formula; case; functional; remark; result
β-Si₃N₄(0001) with 6.0 NH₂ and 6.0 NH per nm² after 4.0 NH₂ per nm² were exchanged for Cl; one impact of a neutral 25 eV Ar atom, incidence ⊥ surface, Cl 1.45 Å off the incident axis at height 0.3 Å, H 1.65 Å off it at depth 0.8 Å, slab T = 0 K, depth from the top host atom (+ below, − above); r2SCAN molecular dynamics; one trajectory, not a mean; "projectile depth d(t = 41.4 fs) -0.10 Å; projectile depth d(t = 44.1 fs) 0.00 Å; projectile depth d(t = 96 fs) 0.31 Å; projectile depth d(t = 159.1 fs) -0.44 Å; projectile depth d(t = 202.6 fs) -1.56 Å; projectile depth d(t = 262.6 fs) -3.35 Å"
(100)-oriented Si slab with a 2×1 reconstruction and every dimer atom singly terminated by H; one impact of a neutral 25 eV Xe atom, incident along the surface normal, on a trajectory passing 1.92 Å from the Si atom 1.2 Å below the top and 0.14 Å from the Si atom 2.5 Å below the top, substrate at 0 K, depth measured down from the topmost host atom, negative above it; r2SCAN molecular dynamics; one trajectory, not a mean; "projectile depth d(t = 63.9 fs) 0.22 Å; projectile depth d(t = 68.3 fs) 0.42 Å; projectile depth d(t = 162.4 fs) 2.97 Å; projectile depth d(t = 279 fs) 3.69 Å; projectile depth d(t = 404.4 fs) 3.03 Å; projectile depth d(t = 571.6 fs) 2.24 Å"
a-SiO₂ (free OH areal density 1.4 nm⁻²); one impact of a neutral 25 eV Ne atom, incident along the normal, aimed at a point 0.1 Å from the highest Si atom, on a line that passes 1.28 Å from O at the top and 1.96 Å from H 0.1 Å above the top, slab at 0 K, depths below the host's highest atom, negative above it; r2SCAN molecular dynamics; "one trajectory, not a mean; a learned potential made the glass"; "projectile depth d(t = 30.1 fs) -0.30 Å; projectile depth d(t = 37.6 fs) -0.65 Å; projectile depth d(t = 45.1 fs) -1.03 Å"
Si0.5Ge0.5(100)-(2×1), with one Cl on each dimer atom; one impact of a neutral 50 eV Ar atom, incident along the normal, on a line that passes 1.58 Å from Cl 1.9 Å above the top and 1.82 Å from Si 2.5 Å below the top, slab at 0 K, depths below the host's highest atom, negative above it; r2SCAN molecular dynamics; "the slab is thin for this impact; one trajectory, not a mean"; "projectile depth d(t = 0.8 fs) -5.21 Å; projectile depth d(t = 5 fs) -4.56 Å; projectile depth d(t = 9.2 fs) -3.91 Å; projectile depth d(t = 13.5 fs) -3.26 Å; projectile depth d(t = 17.9 fs) -2.61 Å; projectile depth d(t = 22.6 fs) -1.97 Å"
clean TiN(100) surface; one impact of a neutral 25 eV O atom, normal incidence, aimed 0.1 Å from the highest Ti atom, along a line passing 0.10 Å from Ti 0.2 Å below the top and 0.10 Å from N 2.2 Å below the top, slab at 0 K, depths measured down from the host's highest atom, negative above it; r2SCAN molecular dynamics; "the pseudopotentials make the closest collision's repulsion too high; one trajectory, not a mean"; projectile depth d(t = 23.7 fs) -1.87 Å
initially bare monoclinic HfO2(-111), after adding 5.3 HF per nm²; one impact of a neutral 25 eV Ar atom, θ = 0° from the surface normal, impact parameter b = 1.68 Å (H, depth 0.8 Å) and 1.51 Å (O, depth 1.7 Å), T_slab = 0 K, depth = 0 at the topmost host atom, negative above; r2SCAN molecular dynamics; one trajectory, not a mean; "projectile depth d(t = 1.2 fs) -1.89 Å; projectile depth d(t = 7.1 fs) -1.24 Å; projectile depth d(t = 13 fs) -0.59 Å; projectile depth d(t = 18.9 fs) 0.06 Å; projectile depth d(t = 26.2 fs) 0.77 Å; projectile depth d(t = 31.7 fs) 1.05 Å"
W(110) with 14.2 nm⁻² of F added to the clean surface; one impact of a neutral 15 eV Ar atom, incident along the normal, on a line that passes 1.68 Å from F 1.6 Å above the top and 1.37 Å from F 1.3 Å above the top, slab temperature 0 K, depth below the host's uppermost atom (above it counts as negative); r2SCAN molecular dynamics; one trajectory, not a mean; "projectile depth d(t = 1.3 fs) -4.37 Å; projectile depth d(t = 8.9 fs) -3.72 Å; projectile depth d(t = 16.6 fs) -3.08 Å; projectile depth d(t = 26.2 fs) -2.37 Å; projectile depth d(t = 40.2 fs) -1.68 Å; projectile depth d(t = 57.2 fs) -1.37 Å"